Computed values

formula, symmetry, case, functional, remark, result
InGa₄P₅(112̄0) surface, "R3m, rhombohedral", 5.9 Å film, HSE06, -, surface formation energy 0.83 J m-2
CsGaSe2, C2, "I substituting for Se (6-fold site), 1 in 16", DD-r²SCANH, doubtful, calculated largest energy gap near the Fermi level 2.343 eV
NpTe(110) surface, "Fm3̄m, cubic", 8.6 Å film, MACE-MPA-0 (machine-learned potential), -, surface formation energy 0.79 J m-2
BeMg₃S₄, "I4̄2m, tetragonal", -, r2SCAN, -, calculated band-gap energy 3.99 eV
InCrS₃, -, nanosheet, HSEsol, -, conduction band minimum below the vacuum level 4.81 eV
Al2SiTe, I-42d, -, PBEsol, -, lowest optical-branch frequency at the BZ center (negative for an imaginary mode) 69.34 cm-1
Ra₃Mg₂Sb₄, "C2/m, monoclinic", "Sb-site Bi (3-fold site), 1 in 16", HSE06, -, energy of substitution 0.33 eV
Li2MgGeTe4, I-4, "I substituting for Te, 1 in 16", AM05, doubtful: it includes the strain energy of another functional's geometry, energy of substitution -0.08 eV
Zr₂I₂BrCl, "P1, triclinic", -, PET-OMat-S+D3(BJ) (machine-learned potential), -, Voigt–Reuss–Hill shear modulus 16.68 GPa; Young's modulus (Voigt–Reuss–Hill average) 41.45 GPa; highest Γ-point phonon frequency of the simulation cell 286.8 cm-1; alloy formation enthalpy from the Cm parent compounds ZrICl and ZrIBr 2.048 meV per atom; Hill-averaged Poisson ratio 0.243
MnCoSe₂, "P4̄m2, tetragonal", "nanosheet, 1 layer", rVV10+SOC, doubtful, calculated band-gap energy 0.00 eV
TiTa₂Ru₄Al(112̄0) surface, "R3̄m, rhombohedral", 10.9 Å film, PBEsol, -, surface formation energy 2.68 J m-2
LiNi₂P₂, "I4/mmm, tetragonal", "neutral P vacancy defect, 25-atom cell, from the pure elements", MS-PBEl, doubtful: it includes the strain energy of another functional's geometry, formation enthalpy 2.50 eV
Ir₂PtNiAl₄, "P4mm, tetragonal", -, PBEsol, -, lowest optical-branch frequency at the BZ center (negative for an imaginary mode) 62.41 cm-1
In₅AlP₆, "Pmm2, orthorhombic", "In-site Hg (site 2 of 3), 1 in 10", HSE06, -, calculated largest energy gap near the Fermi level 1.319 eV; calculated electronic gap between occupied and empty levels 0.000 eV
Sr₃YAu₄Al₄, "Pm, monoclinic", -, PBEsol, -, density of states within about 0.4 eV of the Fermi energy 0.544 states/eV per atom; alloy formation enthalpy from the Pnma parent compounds SrAuAl and YAuAl 24.67 meV per atom
Zr₆CoIn₂, "P6̄2m, hexagonal", "Zr-site Hf (13-fold site), 1 in 18", r²SCAN+SOC, -, density of states within about 0.4 eV of the Fermi energy 1.060 states/eV per atom
RhCoCu₂Al₆(112̄0) surface, "P3m1, trigonal", 8.1 Å film, HSE03, doubtful: it includes the strain energy of another functional's geometry, surface formation energy 1.57 J m-2
Mg₂Sc₃Pd₄, -, "(0001)-oriented slab, about 9 Å thick (on the ordered crystal's own axes)", HSEsol, -, density of states within about 0.2 eV of the Fermi energy 0.550 states/eV per atom
Ga₃N₂P(112̄0) surface, "P3m1, trigonal", 10.2 Å film, HSE06, -, conduction band minimum below the vacuum level 4.05 eV
Y₃C(112̄0) surface, "R3̄m, rhombohedral", 3.5 Å film, PBEsol, -, work function Φ 2.61 eV
Nb₂TaMo₂W₄, "C2/m, monoclinic", -, PBEsol, -, density of states within about 0.4 eV of the Fermi energy 0.476 states/eV per atom; alloy formation enthalpy from the C2/m parent compounds Nb₂TaW₆ and Nb₂TaMo₆ -0.371 meV per atom
SrAg₃Ga₉, "P1̄, triclinic", "neutral Ga vacancy defect (10-fold site), 26-atom cell, from the pure elements", r2SCAN, -, formation enthalpy -0.32 eV
W₅Mo₃(110) surface, "P4/mmm, tetragonal", 4.4 Å film, r2SCAN, -, mean nearest-neighbour (NN) spacing 2.578 angstrom; film thickness measured between the outermost atomic centers 2.096 angstrom; closest atom–atom distance 2.576 angstrom
PdAuSnSb, P3m1, -, r2SCAN, -, atomic volume 21.8 Å^3/atom
Hf5Si3, P63/mcm, "Bi substituting for Si, 1 in 12", r2SCAN, -, energy of substitution 2.21 eV
CoCu₂Al₃, "P3m1, trigonal", -, LDA, -, density of states within about 0.2 eV of the Fermi energy 0.516 states/eV per atom; spin polarisation of the electronic states near the Fermi level -3.97 %; largest local spin magnetic moment μ_spin 0.423 Bohr magnetons
Hf3SSe2Te3, R3, -, rev-vdW-DF2, -, formation energy from the elements -1.14 eV/atom
Zr2Ge, P-62m, -, r2SCAN, -, formation energy from the elements -0.79 eV/atom
Ti₃RuPd₄, "P4/mmm, tetragonal", -, PBEsol, -, density of states within about 0.4 eV of the Fermi energy 0.564 states/eV per atom
LaInPo₂, "Amm2, orthorhombic", "neutral In antisite on the La site, 24-atom cell", HSE06, -, calculated largest energy gap near the Fermi level 0.257 eV; calculated electronic gap between occupied and empty levels 0.000 eV
FeIr₃Zn₂, "Cmmm, orthorhombic", "neutral Zn vacancy defect (site 1 of 3), 36-atom cell, from the pure elements", PBEsol, -, formation enthalpy 2.30 eV
NbW₃Se₆Te₂, "P3m1, trigonal", "Te-site Bi (site 1 of 2), 1 in 6", LDA, doubtful: it includes the strain energy of another functional's geometry, energy of substitution 1.54 eV